Calculated properties

With rVV10, we obtain for CrFe4V5 in #123 (remark: doubtful) a spin polarization near the Fermi level of 56.52 %, a modulus of rigidity (Hill average) of 76.44 GPa, a polycrystalline Young's modulus (Hill) of 205.0 GPa, a second-order elastic constant C11 of 321.1 GPa, a second-order elastic constant C12 of 159.6 GPa and a second-order elastic constant C13 of 167.0 GPa.
Calculations on Cl2F6Os in #148 with rev-vdW-DF2 yield a spin polarization near the Fermi level of 97.99 % and a largest atomic spin magnetic moment of 1.582 Bohr magnetons.
With SOGGA, we obtain for FeHf3Ir2 in #123 (-1.2% biaxial strain in the (001) plane) a spin polarization near the Fermi level of 21.49 %, a largest atomic spin magnetic moment of 1.050 Bohr magnetons, an E(ε) − E(0) of 3.928 meV per atom and an average in-plane stress (σxx + σyy)/2 (tensile > 0) of -2.471 GPa.
Calculations on CeTeF in P63/mmc with PBEsol yield a spin polarization near the Fermi level of 97.44 % and a largest atomic spin magnetic moment of 0.884 Bohr magnetons.
With r²SCAN, we obtain for CrPt6W in #187 a spin polarization near the Fermi level of 22.73 %, a modulus of rigidity (Hill average) of 88.54 GPa, a polycrystalline Young's modulus (Hill) of 239.3 GPa, a second-order elastic constant C11 of 424.9 GPa, a second-order elastic constant C12 of 188.3 GPa and a second-order elastic constant C13 of 198.2 GPa.
With r²SCAN, we obtain for Hf2S8TaV in #156 (on the lattice of Hf2TaZrS8) a spin polarization near the Fermi level of 49.17 % and a largest atomic spin magnetic moment of 1.355 Bohr magnetons.
Calculations on Cs2KTiF6 in Fm-3m with r²SCAN yield a spin polarization near the Fermi level of 100 % and a largest atomic spin magnetic moment of 0.904 Bohr magnetons.
Calculations on Ce2H2STe in #164 with PBEsol yield a spin polarization near the Fermi level of 88.39 % and a largest atomic spin magnetic moment of 0.801 Bohr magnetons.
Calculations on Au3Mn2Ni3 in #47 with SOGGA11 (remark: doubtful) yield a spin polarization near the Fermi level of 21.04 %.
With optPBE-vdW, we obtain for BaO6RhSe in #149 a spin polarization near the Fermi level of -76.16 % and a largest atomic spin magnetic moment of 0.528 Bohr magnetons.
With LDA, we obtain for Ni4Pt7 in #2 a spin polarization near the Fermi level of -33.77 % and a largest atomic spin magnetic moment of 0.740 Bohr magnetons.
With HSE06, we obtain for Gd2InPd6 in #164 (-0.75% uniaxial strain along [0001]) a spin polarization near the Fermi level of 5.89 %, a largest atomic spin magnetic moment of 7.098 Bohr magnetons, an E(ε) − E(0) of 0.243 meV per atom and a longitudinal stress in uniaxial tension (+) or compression (−) of -0.513 GPa.
Calculations on MnP2W in #194 with HSE06 (remark: doubtful) yield a spin polarization near the Fermi level of 8.33 %.
With rSCAN, we obtain for BaFe2O6Sn in #123 a spin polarization near the Fermi level of 35.33 % and a largest atomic spin magnetic moment of 3.408 Bohr magnetons.
Calculations on B4UW in #65 with PBEsol yield a spin polarization near the Fermi level of 9.59 % and a largest atomic spin magnetic moment of 0.455 Bohr magnetons.
Calculations on RuCo2NiIrAl5 in Amm2 with r2SCAN+rVV10 yield a spin polarization near the Fermi level of 37.56 % and a largest atomic spin magnetic moment of 0.552 Bohr magnetons.
Calculations on Co2O3Sr in #65 with r²SCAN yield a spin polarization near the Fermi level of -47.76 %.
Calculations on MnCu4Al5 in P4/mmm (-0.75% biaxial strain in the (100) plane) with PBEsol yield a spin polarization near the Fermi level of -39.27 %, a largest atomic spin magnetic moment of 1.074 Bohr magnetons and an average in-plane stress (σxx + σyy)/2 (tensile > 0) of -1.226 GPa.
Calculations on Cu2Fe3Ho in #191 with PBEsol yield a spin polarization near the Fermi level of -70.20 % and a largest atomic spin magnetic moment of 3.608 Bohr magnetons.
With WC, we obtain for CoY3Zn2 in #123 a spin polarization near the Fermi level of -10.31 % and a largest atomic spin magnetic moment of 0.785 Bohr magnetons.
With WC, we obtain for CsIrF6 in R-3m (+1.5% uniaxial strain along [0001]) a spin polarization near the Fermi level of -100 % and a largest atomic spin magnetic moment of 0.867 Bohr magnetons.
Calculations on Pt7Co4 in P-1 with r²SCAN yield a spin polarization near the Fermi level of -47.83 % and a largest atomic spin magnetic moment of 2.185 Bohr magnetons.
Calculations on Eu2Rh2Al8SiGe3 in I4mm (at 4 GPa) with PBEsol (remark: doubtful) yield a spin polarization near the Fermi level of 62.99 %.
Calculations on V2MoO6 in P-31m (on the lattice of Ta2MoO6) with revTPSS yield a spin polarization near the Fermi level of 99.97 % and a largest atomic spin magnetic moment of 1.496 Bohr magnetons.
Calculations on CrP2Se6 in #146 with r²SCAN (remark: doubtful: the average over energy may be far from the value at the Fermi level itself, and can even change the other way) yield a spin polarization near the Fermi level of 89.93 %.
With WC, we obtain for CoIrLu2 in #123 (on the lattice of Sc2IrCo) (remark: doubtful) a spin polarization near the Fermi level of 23.30 % and a largest atomic spin magnetic moment of 0.373 Bohr magnetons.
Calculations on AlIrO4 in #47 (Pmmm order with 50% unlike pairs) with r²SCAN yield a spin polarization near the Fermi level of 9.53 %.
With PBEsol, we obtain for Fe6GeMn in #187 (+2.4% uniaxial strain along [11-20]) (remark: doubtful) a spin polarization near the Fermi level of 8.90 %, a largest atomic spin magnetic moment of 2.517 Bohr magnetons, an E(ε) − E(0) of 4.341 meV per atom and a longitudinal stress in uniaxial tension (+) or compression (−) of 5.064 GPa.
Calculations on FeV3 in #223 (on the lattice of V3Rh) with r²SCAN yield a spin polarization near the Fermi level of -25.56 % and a largest atomic spin magnetic moment of 2.146 Bohr magnetons.
With PBEsol, we obtain for NbNi7 in #225 a spin polarization near the Fermi level of -26.79 % and a largest atomic spin magnetic moment of 0.394 Bohr magnetons.
With HSE06, we obtain for Ag2BaCu2EuGe4 in #21 (+2% uniaxial strain along [001], other dimensions held) a spin polarization near the Fermi level of 1.52 % and a largest atomic spin magnetic moment of 6.951 Bohr magnetons.
With r²SCAN, we obtain for BaFe2O6Sr in #123 (+6.75% shear strain between [001] and [100]) (remark: doubtful) a spin polarization near the Fermi level of 29.71 %.